{"compound": "hexagonal SnPb3Zr5", "space_group": "P6_3/mcm, no. 193", "method": "r²SCAN", "net magnetic moment μ [μB/atom]": 0.00}
{"compound": "Ti4MoC5", "space_group": "I4/m", "method": "r²SCAN", "net magnetic moment μ [μB/atom]": 0.00}
{"compound": "triclinic BiK3O4", "space_group": "P-1, no. 2", "method": "r2SCAN+rVV10", "net magnetic moment μ [μB/atom]": 0.00}
{"compound": "BaPd3Cu2", "space_group": "P6/mmm", "method": "GGA-PBEsol", "net magnetic moment μ [μB/atom]": 0.00}
{"compound": "tetragonal ThAuN", "space_group": "P4/nmm, no. 129", "method": "r²SCAN", "net magnetic moment μ [μB/atom]": 0.00}
{"compound": "orthorhombic TlRb5Se4", "space_group": "Pmmn, no. 59", "method": "r2SCAN+rVV10", "net magnetic moment μ [μB/atom]": 0.00}
{"compound": "CsRu2S2", "space_group": "I4/mmm", "method": "r2SCAN+rVV10", "net magnetic moment μ [μB/atom]": 0.00}
{"compound": "orthorhombic Bi3Pt2Ca3", "space_group": "Cmcm, no. 63", "method": "r2SCAN+rVV10", "net magnetic moment μ [μB/atom]": 0.00}
{"compound": "tetragonal InScS3", "space_group": "I4_1/amd, no. 141", "method": "HSE", "net magnetic moment μ [μB/atom]": 0.00}
{"compound": "ellisite (Tl3AsS3)", "space_group": "R3m", "method": "r²SCAN", "net magnetic moment μ [μB/atom]": 0.00}
{"compound": "hexagonal Ti35Mg", "space_group": "P-6m2, no. 187", "method": "DFT-LDA", "net magnetic moment μ [μB/atom]": 0.00}
{"compound": "rhombohedral Fe4Mn4CaRa7O24", "space_group": "R3m, no. 160", "method": "r²SCAN", "net magnetic moment μ [μB/atom]": 0.70}
{"compound": "orthorhombic RhMgPr", "space_group": "Pnma, no. 62", "method": "r²SCAN", "remark": "4f moments left out", "net magnetic moment μ [μB/atom]": 0.00}
{"compound": "orthorhombic RuTi15N8", "space_group": "Imm2, no. 44", "method": "r²SCAN", "net magnetic moment μ [μB/atom]": 0.00}
{"compound": "Ti2ZnN", "space_group": "P63/mmc", "method": "GGA-PBEsol", "net magnetic moment μ [μB/atom]": 0.00}
{"compound": "TlPb4Se5", "space_group": "I4/mmm", "method": "r2SCAN+rVV10", "net magnetic moment μ [μB/atom]": 0.00}